Sc5TiIr6 (Immm); r2SCAN meta-GGA; unscreened Drude plasma energy 4.47 eV; smallest principal Drude plasma energy ħω_p 2.74 eV; first (lowest) plasmon energy 12.90 eV; plasmonic figure of merit −ε′/ε″ at 633 nm 0.29; αs (opaque sample) 42 %; daylight transmission at 10 nm thickness 35 %
Pd6AuZn5 (Immm, no. 71); r2SCAN meta-GGA; unscreened Drude plasma energy 6.24 eV; smallest principal Drude plasma energy ħω_p 5.31 eV; plasmonic figure of merit −ε′/ε″ at 633 nm 0.47; αs (opaque sample) 34 %; daylight transmission at 10 nm thickness 33 %; hyperbolic spectral bandwidth Δ(ħω) 0.00 eV
SrPdGa2Ge (Cmcm, no. 63); r2SCAN meta-GGA; unscreened Drude plasma energy 4.51 eV; smallest principal Drude plasma energy ħω_p 4.42 eV; first (lowest) plasmon energy 13.37 eV; plasmonic figure of merit −ε′/ε″ at 633 nm 0.06; αs (opaque sample) 43 %; daylight transmission at 10 nm thickness 27 %
Sr2AgSn3 (Fmmm); r2SCAN meta-GGA; unscreened Drude plasma energy 1.88 eV; smallest principal Drude plasma energy ħω_p 1.37 eV; first (lowest) plasmon energy 11.25 eV; αs (opaque sample) 54 %; daylight transmission at 10 nm thickness 23 %; hyperbolic spectral bandwidth Δ(ħω) 0.00 eV
LaScMg2 (P4/mmm, no. 123); r2SCAN meta-GGA; unscreened Drude plasma energy 3.16 eV; first (lowest) plasmon energy 11.02 eV; plasmonic figure of merit −ε′/ε″ at 633 nm 0.54; αs (opaque sample) 38 %; daylight transmission at 10 nm thickness 29 %; hyperbolic spectral bandwidth Δ(ħω) 0.00 eV
Ti4Mo2Si3C3 (C2/c, no. 15); r2SCAN meta-GGA; unscreened Drude plasma energy 3.39 eV; smallest principal Drude plasma energy ħω_p 2.64 eV; first (lowest) plasmon energy 21.37 eV; αs (opaque sample) 45 %; daylight transmission at 10 nm thickness 27 %; hyperbolic spectral bandwidth Δ(ħω) 0.00 eV
Ta2NiTe6 (C2/m, no. 12); r2SCAN+rVV10; unscreened Drude plasma energy 1.82 eV; smallest principal Drude plasma energy ħω_p 0.56 eV; first (lowest) plasmon energy 18.14 eV; αs (opaque sample) 59 %; daylight transmission at 10 nm thickness 37 %; hyperbolic spectral bandwidth Δ(ħω) 0.02 eV
La2CuAl2 (C2/m, no. 12); r2SCAN meta-GGA; unscreened Drude plasma energy 2.75 eV; smallest principal Drude plasma energy ħω_p 2.24 eV; first (lowest) plasmon energy 12.26 eV; plasmonic figure of merit −ε′/ε″ at 633 nm 0.14; αs (opaque sample) 39 %; daylight transmission at 10 nm thickness 20 %
LaPd7As2 (I4/mmm, no. 139); r2SCAN meta-GGA; unscreened Drude plasma energy 3.83 eV; smallest principal Drude plasma energy ħω_p 3.07 eV; first (lowest) plasmon energy 11.92 eV; αs (opaque sample) 48 %; daylight transmission at 10 nm thickness 25 %; hyperbolic spectral bandwidth Δ(ħω) 0.00 eV
HfMoGa2 (Pnma, no. 62); r2SCAN meta-GGA; unscreened Drude plasma energy 2.81 eV; smallest principal Drude plasma energy ħω_p 2.18 eV; first (lowest) plasmon energy 17.90 eV; αs (opaque sample) 46 %; daylight transmission at 10 nm thickness 22 %; hyperbolic spectral bandwidth Δ(ħω) 0.00 eV
Y5ScS6 (C2/m, no. 12); r2SCAN meta-GGA; unscreened Drude plasma energy 6.17 eV; smallest principal Drude plasma energy ħω_p 6.04 eV; first (lowest) plasmon energy 3.04 eV; spectral width of the transmission window above the plasmon 0.00 eV; plasmonic figure of merit −ε′/ε″ at 633 nm 3.6; αs (opaque sample) 22 %
Pt4AuZn10 (R-3m, no. 166); r2SCAN meta-GGA; unscreened Drude plasma energy 6.60 eV; smallest principal Drude plasma energy ħω_p 5.48 eV; first (lowest) plasmon energy 7.43 eV; plasmonic figure of merit −ε′/ε″ at 633 nm 1.4; αs (opaque sample) 23 %; daylight transmission at 10 nm thickness 27 %
MgPd5As (P4/mmm, no. 123); r2SCAN meta-GGA; unscreened Drude plasma energy 4.52 eV; smallest principal Drude plasma energy ħω_p 4.26 eV; plasmonic figure of merit −ε′/ε″ at 633 nm 0.31; αs (opaque sample) 39 %; daylight transmission at 10 nm thickness 22 %; hyperbolic spectral bandwidth Δ(ħω) 0.00 eV
La2NiPt3P4 (P-4m2, no. 115); r2SCAN meta-GGA; unscreened Drude plasma energy 3.75 eV; smallest principal Drude plasma energy ħω_p 2.66 eV; first (lowest) plasmon energy 16.74 eV; αs (opaque sample) 49 %; daylight transmission at 10 nm thickness 30 %; hyperbolic spectral bandwidth Δ(ħω) 0.00 eV
ZrPdAl (P63/mmc); r2SCAN meta-GGA; unscreened Drude plasma energy 4.94 eV; smallest principal Drude plasma energy ħω_p 3.00 eV; first (lowest) plasmon energy 15.65 eV; plasmonic figure of merit −ε′/ε″ at 633 nm 0.25; αs (opaque sample) 40 %; daylight transmission at 10 nm thickness 25 %
La2Ni2Al3 (C2/m); r2SCAN meta-GGA; unscreened Drude plasma energy 3.64 eV; smallest principal Drude plasma energy ħω_p 3.02 eV; first (lowest) plasmon energy 13.21 eV; plasmonic figure of merit −ε′/ε″ at 633 nm 0.00; αs (opaque sample) 40 %; daylight transmission at 10 nm thickness 24 %
HfZr4Ru (C2/m); r2SCAN meta-GGA; unscreened Drude plasma energy 3.02 eV; smallest principal Drude plasma energy ħω_p 2.79 eV; first (lowest) plasmon energy 16.75 eV; αs (opaque sample) 40 %; daylight transmission at 10 nm thickness 19 %; hyperbolic spectral bandwidth Δ(ħω) 0.00 eV
Y3Mg3IrCuAl (P-6, no. 174); r2SCAN meta-GGA; unscreened Drude plasma energy 3.26 eV; smallest principal Drude plasma energy ħω_p 2.56 eV; first (lowest) plasmon energy 13.10 eV; plasmonic figure of merit −ε′/ε″ at 633 nm 0.37; αs (opaque sample) 37 %; daylight transmission at 10 nm thickness 27 %
Sr2Mg3 (Fdd2, no. 43); r2SCAN meta-GGA; unscreened Drude plasma energy 3.31 eV; smallest principal Drude plasma energy ħω_p 2.77 eV; first (lowest) plasmon energy 9.02 eV; plasmonic figure of merit −ε′/ε″ at 633 nm 2.0; αs (opaque sample) 23 %; daylight transmission at 10 nm thickness 54 %
Hf2S3 (R-3, no. 148); r2SCAN meta-GGA; unscreened Drude plasma energy 3.21 eV; smallest principal Drude plasma energy ħω_p 1.62 eV; first (lowest) plasmon energy 20.38 eV; plasmonic figure of merit −ε′/ε″ at 633 nm 0.36; αs (opaque sample) 57 %; daylight transmission at 10 nm thickness 70 %
CoNiGa2 (P4/mmm, no. 123); r2SCAN meta-GGA; unscreened Drude plasma energy 6.40 eV; smallest principal Drude plasma energy ħω_p 6.30 eV; first (lowest) plasmon energy 18.09 eV; αs (opaque sample) 44 %; daylight transmission at 10 nm thickness 33 %; hyperbolic spectral bandwidth Δ(ħω) 0.00 eV
NbNi9Sn2 (P4/mmm, no. 123); r2SCAN meta-GGA; unscreened Drude plasma energy 2.03 eV; smallest principal Drude plasma energy ħω_p 1.32 eV; first (lowest) plasmon energy 16.31 eV; plasmonic figure of merit −ε′/ε″ at 633 nm 0.27; αs (opaque sample) 36 %; daylight transmission at 10 nm thickness 20 %
MgNi3P2 (C2/m); r2SCAN meta-GGA; unscreened Drude plasma energy 2.70 eV; smallest principal Drude plasma energy ħω_p 2.26 eV; first (lowest) plasmon energy 19.71 eV; plasmonic figure of merit −ε′/ε″ at 633 nm 0.03; αs (opaque sample) 46 %; daylight transmission at 10 nm thickness 29 %
Mg3PtIn3 (P63/mmc, no. 194); r2SCAN meta-GGA; unscreened Drude plasma energy 5.75 eV; smallest principal Drude plasma energy ħω_p 5.29 eV; first (lowest) plasmon energy 11.97 eV; plasmonic figure of merit −ε′/ε″ at 633 nm 0.61; αs (opaque sample) 25 %; daylight transmission at 10 nm thickness 15 %
RuAl5 (I4/mcm, no. 140); r2SCAN meta-GGA; unscreened Drude plasma energy 3.55 eV; first (lowest) plasmon energy 17.95 eV; αs (opaque sample) 47 %; daylight transmission at 10 nm thickness 22 %; hyperbolic spectral bandwidth Δ(ħω) 0.00 eV; mean imaginary dielectric constant ε₂ due to interband transitions at wavelengths of 800 to 2500 nm 25
LaPtAu (Imm2, no. 44); r2SCAN meta-GGA; unscreened Drude plasma energy 3.68 eV; smallest principal Drude plasma energy ħω_p 3.36 eV; first (lowest) plasmon energy 11.77 eV; αs (opaque sample) 48 %; daylight transmission at 10 nm thickness 33 %; hyperbolic spectral bandwidth Δ(ħω) 0.00 eV
ordered NiGa0.25Al0.75 (P4/mmm, no. 123); r2SCAN meta-GGA; unscreened Drude plasma energy 7.06 eV; smallest principal Drude plasma energy ħω_p 6.82 eV; first (lowest) plasmon energy 18.04 eV; αs (opaque sample) 38 %; daylight transmission at 10 nm thickness 41 %; hyperbolic spectral bandwidth Δ(ħω) 0.00 eV
La6SiSb2S3 (C2/m, no. 12); r2SCAN+rVV10; unscreened Drude plasma energy 3.29 eV; smallest principal Drude plasma energy ħω_p 3.11 eV; first (lowest) plasmon energy 11.52 eV; αs (opaque sample) 65 %; daylight transmission at 10 nm thickness 49 %; hyperbolic spectral bandwidth Δ(ħω) 0.00 eV
CaAu4Ga2Al (R-3m, no. 166); r2SCAN meta-GGA; unscreened Drude plasma energy 6.00 eV; smallest principal Drude plasma energy ħω_p 3.33 eV; first (lowest) plasmon energy 11.62 eV; plasmonic figure of merit −ε′/ε″ at 633 nm 0.37; αs (opaque sample) 27 %; daylight transmission at 10 nm thickness 19 %
TaMo3 (Immm, no. 71); r2SCAN meta-GGA; unscreened Drude plasma energy 7.18 eV; smallest principal Drude plasma energy ħω_p 6.76 eV; first (lowest) plasmon energy 11.00 eV; αs (opaque sample) 34 %; daylight transmission at 10 nm thickness 15 %; hyperbolic spectral bandwidth Δ(ħω) 0.00 eV
Sc2Zr3Ni2 (C2/m, no. 12); r2SCAN meta-GGA; unscreened Drude plasma energy 2.62 eV; smallest principal Drude plasma energy ħω_p 2.10 eV; first (lowest) plasmon energy 15.35 eV; plasmonic figure of merit −ε′/ε″ at 633 nm 0.09; αs (opaque sample) 41 %; daylight transmission at 10 nm thickness 22 %
Sr4As2N (I4/mmm, no. 139); r2SCAN+rVV10; unscreened Drude plasma energy 2.19 eV; smallest principal Drude plasma energy ħω_p 1.38 eV; first (lowest) plasmon energy 1.22 eV; spectral width of the transmission window above the plasmon 0.00 eV; αs (opaque sample) 73 %; daylight transmission at 10 nm thickness 84 %